Simulation summary

Formula  System  Functional  Remark  Result
ligand-exchange reaction [Cu(H₂O)₄]⁺ + C₇H₆N₂ → [Cu(C₇H₆N₂)(H₂O)₂]⁺ + 2 H₂O in aqueous solution  ligand, in any protonation state: benzimidazole  ωB97M-V/SMD//B3LYP-D4 with 12 explicit outer waters  this method missed its lab check; the method's mean absolute error on like measurements is 1.8 log units  log K for binding at 25 °C 4.7; standard Gibbs energy of reaction (ΔrG°) at 25 °C -26.7 kJ/mol
Cl-terminated Si₀.₅Ge₀.₅(001)-(2×1), pseudomorphically strained to Si (−2.0%)  reaction SiH4(g) + Cl* → H* + SiH3Cl(g) (exchange with a surface group; the two bonds swap partners) at a surface Si atom, 2.36 nm² cell  r2SCAN+rVV10  one random arrangement of the alloy  TS distance between the H and Si atoms that become bonded 1.61 Å; TS distance between the Si and Cl atoms that become bonded 2.47 Å; TS bond length of the H–Si bond that is cleaved 1.73 Å; TS bond length of the Si–Cl bond that is cleaved 2.43 Å; lower bound on the TS imaginary frequency 318 cm⁻¹
otherwise hydrogen-covered (0001̄) face of 4H-SiC with bilayer steps  reaction F* + H* → HF(g) (recombinative desorption) at an atom of a step's edge and a top atom bonded to it (Si-F and C-H), 2.62 nm² cell  ωB97M-V//r2SCAN+rVV10  not checked against measurements  ΔE_rxn (separated products) 4.49 eV; reaction energy to the adsorbed products, before desorption 4.20 eV; energy cost of desorbing the gaseous product from the surface 0.29 eV
Ti/AlN(101̄0) (single adatom, bare surface)  -  r2SCAN+rVV10  this method missed its lab check on barriers; the adatom is metastable, as it's lower once it enters or rearranges the surface; assumes that the spin changes freely along the path  lowest hopping diffusion barrier 0.780 eV; adatom migration barrier for hopping in the second most favourable direction 2.170 eV